First-principles data

We ran HSE06+D3(BJ) on hexagonal Al₂B in P6₃/mmc (remark: doubtful) and found that its density of states within about 0.2 eV of the Fermi level is 0.322 states/eV per atom.

We ran HSE06 on tetragonal Mg₂SiGeAs₄ in I4̄ and found that its volume is 24.1 Å³/atom.

When trigonal Ir₂NiSi₆ in P3̄m1 is calculated with PBEsol, the formation energy is -0.53 eV/atom.

We ran r²SCAN on trigonal Ba₃Al₃Ge₂SbO₁₄ in P321 (on the lattice of Ba3Ga3Ge2SbO14) and found that its static dielectric constant is 9.6.